Computed values

PBE predicts that NiCoIn (P63/mmc) (at 8 GPa) (remark: doubtful) has a largest spin moment on one atom of 0.606 μB.

PBEsol gives ferroelectric sodium nitrite a lowest optical phonon at the zone centre (negative if imaginary) of 129.0 cm⁻¹, a mean electronic relative permittivity of 2.281 and a long-wavelength refractive index (mean over directions) of 1.510. Experimentally, NaNO2 (Imm2) has a refractive index of 1.651 (at 589 nm, greatest principal value).

GFN1-xTB (tight binding) gives WMoS₃Se (No. 156) (at 1 GPa) a volume of 17 Å³/atom.

MACE-MPA-0 (machine-learned potential) predicts that CdHgSSe (No. 156) (+1.6% uniaxial strain along [0001], other dimensions held) (remark: without LO-TO splitting) has a highest zone-center phonon of 229 cm-1.